At the DFT-LDA level, a vanadium-for-gallium substitution in 2H β-gallium(II) selenide (1-in-16 replacement) shows a total spin moment per cell of 2 μ_B and a maximum local spin moment of 1.767 μ_B.
According to r2SCAN meta-GGA, Ge substituting for O (next to 4 Ca) in Ca2Ta2O7 (space group Fd-3m) (1 in 28) has a total spin moment per cell of 2 μ_B and a maximum local spin moment of 0.817 μ_B.
According to OFR2, a cadmium-for-gallium substitution (CdGa) in scandium zinc gallium oxide ScZnGaO4 (space group No. 74) (1-in-4 replacement) has a total spin moment per cell of 0.999 μ_B and a maximum local spin moment of 0.140 μ_B.
At the GGA-PBEsol level, a neutral potassium vacancy defect (VK) in K2NaBi intermetallic (space group No. 194) (32-atom host supercell) (remark: doubtful: the moment doesn't fit the electron count, so bands are partly filled on this k-mesh) shows a total spin moment per cell of 0.548 μ_B and a maximum local spin moment of 0.073 μ_B.
At the AM05 level, Sn substituting for Al (site 2 of 2) in ScAl2B3N6 (space group Cm) (1 in 6) (remark: doubtful) shows a total spin moment per cell of 0.001 μ_B and a maximum local spin moment of 0.000 μ_B.
At the r2SCAN meta-GGA level, a chromium-for-zirconium substitution (CrZr) in cubic BZO (dopant: Cr, 25%) shows a total spin moment per cell of 2 μ_B and a maximum local spin moment of 1.944 μ_B.
According to r2SCAN meta-GGA, a neutral cadmium vacancy defect (VCd) in potassium cadmium bromide K4CdBr6 (space group No. 167) (44-atom host supercell) has a total spin moment per cell of 2 μ_B and a maximum local spin moment of 0.202 μ_B.
According to r2SCAN+rVV10, an iron-for-indium substitution (FeIn) in L12 Pt3In (1-in-8 replacement) (remark: doubtful) has a total spin moment per cell of 5.371 μ_B.
According to DFT-LDA, an iodine-for-tellurium substitution (ITe) (site 5 of 5) in Be3Zn3SeTe5 (space group No. 156) (1-in-15 replacement) (remark: doubtful) has a total spin moment per cell of 0.005 μ_B and a maximum local spin moment of 0.001 μ_B.
According to r2SCAN+rVV10, a neutral chromium vacancy defect (VCr) in HCrO2 (space group No. 9) (32-atom host supercell) (remark: doubtful: the moment doesn't fit the electron count, so bands are partly filled on this k-mesh) has a total spin moment per cell of 1.435 μ_B and a maximum local spin moment of 2.435 μ_B.
According to vdW-DF, a hydrogen-for-oxygen substitution (H_O) (1-fold site) in α-vanadium(V) oxide (space group No. 59) (1-in-20 replacement) has a total spin moment per cell of 1 μ_B and a maximum local spin moment of 0.242 μ_B.
According to GGA-PBEsol, a chlorine-for-oxygen substitution (ClO) in barium lanthanum ruthenium oxide Ba2LaRuO6 (space group No. 148) (1-in-18 replacement) (remark: not the ground state) has a total spin moment per cell of 8 μ_B and a maximum local spin moment of 1.549 μ_B.
At the PBEsol+D3(BJ) level, a neutral hydrogen vacancy defect (VH) in cesium hydride (space group No. 194) (36-atom host supercell) shows a total spin moment per cell of 1 μ_B and a maximum local spin moment of 0.010 μ_B.
According to revTPSS, a neutral magnesium vacancy defect (VMg) in francium lithium magnesium telluride FrLiMgTe2 (space group No. 119) (25-atom host supercell) has a total spin moment per cell of 2 μ_B and a maximum local spin moment of 0.214 μ_B.
At the r2SCAN meta-GGA level, a manganese-for-tungsten substitution (MnW) in wolframite-type magnesium tungsten oxide (space group No. 13) (1-in-4 replacement) shows a total spin moment per cell of 1 μ_B and a maximum local spin moment of 1.261 μ_B.
According to r2SCAN meta-GGA, a nickel-for-platinum substitution (NiPt) (next to 2 Cu and 10 Pt) in Pt8Cu intermetallic (space group No. 139) (dopant: Ni, 12.5%) (remark: doubtful) has a total spin moment per cell of 1.899 μ_B.
According to GGA-PBEsol, Cd substituting for In in delafossite AgInO2 (space group R-3m) (1 in 7) (remark: doubtful: the moment doesn't fit the electron count, so bands are partly filled on this k-mesh) has a total spin moment per cell of 0.805 μ_B and a maximum local spin moment of 0.057 μ_B.
At the r2SCAN meta-GGA level, N substituting for O (site 2 of 3) in TeO2 (space group Ima2) (1 in 32) shows a total spin moment per cell of 1.004 μ_B and a maximum local spin moment of 0.195 μ_B.
According to DFT-LDA, a neutral nitrogen-on-bromine antisite (NBr) in Li5NBr2 (space group No. 71) (40-atom host supercell) has a total spin moment per cell of 2 μ_B and a maximum local spin moment of 0.517 μ_B.
At the GGA-PBEsol level, S substituting for F in Cs3H2F (space group I4/mmm) (1 in 5) (remark: doubtful) shows a total spin moment per cell of 0.494 μ_B and a maximum local spin moment of 0.255 μ_B.
At the r2SCAN+D4 level, a radium-for-rubidium substitution (RaRb) in rubidium copper oxide RbCuO (space group No. 139) (1-in-12 replacement) (remark: doubtful) shows a total spin moment per cell of 0.333 μ_B and a maximum local spin moment of 0.007 μ_B.
According to r2SCAN+D3(BJ), a selenium-for-iodine substitution (SeI) in Ba2AgO6I (space group No. 148) (1-in-4 replacement) (remark: doubtful) has a total spin moment per cell of 0.259 μ_B and a maximum local spin moment of 0.078 μ_B.
According to r2SCAN+D3(BJ), Cd substituting for In (site 1 of 2) in In2Ga2SeTe3 (space group P3m1) (1 in 8) (remark: doubtful: the moment doesn't fit the electron count, so bands are partly filled on this k-mesh) has a total spin moment per cell of 0.785 μ_B and a maximum local spin moment of 0.051 μ_B.
According to r2SCAN+rVV10, a neutral sulfur vacancy defect (VS) in tavorite-type LiFeSO4F (32-atom host supercell) (remark: doubtful: a reported test of magnetic order or of stability may not show what is said of it) has a total spin moment per cell of 0.000 μ_B and a maximum local spin moment of 3.947 μ_B.